Formula	Symmetry	Method	Result
RbCo4O8	P-1	DFT-r2SCAN	calculated density 5.12 g/cm^3; E_compound − E_competing phases 14 meV atom⁻¹; cohesive energy per atom 4.58 eV atom⁻¹; DOS at E_F 0.09 per eV per atom
RbPd2P2	I4/mmm	DFT-r2SCAN	net magnetization 0.00 μB/atom